With r²SCAN, we obtain for C<sub>i</sub> in 4H-SiC (4H polytype, charge -1, Cs symmetry, local vibrational mode: the highest of 4, mainly a stretch of C-C) an isotope shift of the harmonic wavenumber (¹³C in place of ¹²C at the defect's C) of -21.6 cm-1 and an isotope shift of the harmonic wavenumber (¹³C in place of ¹²C at a C 1.43 Å from the defect's C) of -27.7 cm-1.

Calculations on the As<sub>Si</sub>-C<sub>i</sub> associate in diamond cubic Si (charge -1, Cs symmetry, local vibrational mode: the 2nd highest of 2, mainly a stretch of As-C) with r²SCAN yield an isotope shift of the harmonic wavenumber (¹³C in place of ¹²C at the defect's C) of -25.1 cm-1.

Calculations on C on O's site next to Ti on Hf's site in monoclinic HfO2 (space group P21/c) (charge +2, at a 3-fold site of O, C1 symmetry, local vibrational mode: the only one) with r²SCAN (remark: its lab check passed, but had no case like this) yield an isotope shift of the harmonic wavenumber (¹³C in place of ¹²C at the defect's C) of -24.2 cm-1.

With r²SCAN, we obtain for interstitial O in alpha-Al2O3 (space group R-3c) (charge -2, C2 symmetry, local vibrational mode: the highest of 2) (remark: its lab check passed, but had no case like this) an isotope shift of the harmonic wavenumber (¹⁸O in place of ¹⁶O at the defect's O) of -10.4 cm-1.

Calculations on the F<sub>O</sub>-P<sub>Si</sub> associate in alpha-quartz SiO<sub>2</sub> (charge 0, C1 symmetry, local vibrational mode: the 2nd highest of 3, mainly a stretch of Si-F, in a phonon gap) with r²SCAN (remark: its lab check passed, but had no case like this) yield an isotope shift of the harmonic wavenumber (³⁰Si in place of ²⁸Si at a Si 1.57 Å from the defect's F) of -12.8 cm-1.

Calculations on Mg<sub>Si</sub> in β-Si<sub>3</sub>N<sub>4</sub> (space group P6<sub>3</sub>/m) (charge -1, Cs symmetry, local vibrational mode: the 3rd highest of 3, mostly of atoms other than the defect's Mg, in a phonon gap) with r²SCAN (remark: its lab check passed, but had no case like this; may lie within the host's longitudinal optical band) yield an isotope shift of the harmonic wavenumber (²⁶Mg in place of ²⁴Mg at the defect's Mg) of -1.3 cm-1.

Calculations on the Si<sub>Ga</sub>-N<sub>i</sub> associate in hexagonal GaN (charge 0, Cs symmetry, local vibrational mode: the 8th highest of 11, in a phonon gap) with r²SCAN (remark: its lab check passed, but had no case like this) yield an isotope shift of the harmonic wavenumber (¹⁵N in place of ¹⁴N at the defect's N) of -2.1 cm-1 and an isotope shift of the harmonic wavenumber (³⁰Si in place of ²⁸Si at the defect's Si) of -0.7 cm-1.